| Compound | Case | Functional | Remark | Arrhenius activation energy of the reaction from the adsorbed state (250 °C) [eV] | Log10 of the rate constant of the reaction from the adsorbed state in s⁻¹ (250 °C) | Log10 of the reverse rate constant in s⁻¹ (250 °C) | Log10 of the reaction probability per collision (250 °C) |
|---|---|---|---|---|---|---|---|
| amorphous Si3N4, surface groups: 4.3 NH2/nm² + 4.3 NH/nm² | reaction Ru(tmm)(CO)3 → Ru(tmm)(CO)2* + CO (Ru(tmm)(CO)3 = tricarbonyl(trimethylenemethane)ruthenium) at a full inhibitor layer of HCOOH (bound by HCOOH + NH2* → CHO2* + NH3; 4.3 per nm²), 1.16 nm² slab cell, gas phase at 10 Pa | transition-state theory on HSE06-D3(BJ)//r²SCAN+rVV10 | not checked against measurements; an unconfirmed saddle; its edge-sharing tetrahedra may be unusually reactive; one patch of a glass that a learned potential made; the slab has a lower form; with estimated vibrations | 1.73 | -3.2 | 6.6 | -15.6 |